At the DFT (r2SCAN) level, the vacancy-Sn pair (Va(Ga)–Sn(In)) in InGaZnO4 [P2/m, No. 10] (row-ordered Ga/Zn, charge state -2, at the In site coordinated by 6 O (2.17–2.23 Å)) (remark: such values missed their lab check) shows an initial-state chemical shift of the oxygen 1s binding energy for one atom 1.0 Å from the centre of the defect, referenced to the perfect lattice of -1.06 eV, an initial-state chemical shift of the oxygen 1s binding energy for one atom 2.3 Å from the centre of the defect, referenced to the perfect lattice of -1.83 eV, an O 1s core-electron binding energy shift ΔCEBE referenced to defect-free bulk (initial-state model, mean of 2 atoms at a distance of 2.5 Å from the defect centre) of -0.12 eV, an O 1s core-electron binding energy shift ΔCEBE referenced to defect-free bulk (initial-state model, mean of 2 atoms at a distance of 3.0 Å from the defect centre) of -0.25 eV, an O 1s core-electron binding energy shift ΔCEBE referenced to defect-free bulk (initial-state model, mean of 2 atoms at a distance of 3.3 Å from the defect centre) of -1.83 eV and an initial-state chemical shift of the oxygen 1s binding energy for one atom 3.8 Å from the centre of the defect, referenced to the perfect lattice of -0.06 eV.
According to DFT (r2SCAN), F on O's site next to a vacancy of Zn in wurtzite ZnO [P63mc] (charge -1) (remark: such values missed their lab check) has an O 1s core-electron binding energy shift ΔCEBE referenced to defect-free bulk (initial-state model, mean of 2 atoms at a distance of 2.7 Å from the defect centre) of -1.55 eV, an initial-state chemical shift of the oxygen 1s binding energy for one atom 2.8 Å from the centre of the defect, referenced to the perfect lattice of -1.52 eV, an O 1s core-electron binding energy shift ΔCEBE referenced to defect-free bulk (initial-state model, mean of 2 atoms at a distance of 3.7 Å from the defect centre) of -0.17 eV and an O 1s core-electron binding energy shift ΔCEBE referenced to defect-free bulk (initial-state model, mean of 2 atoms at a distance of 4.0 Å from the defect centre) of -0.17 eV.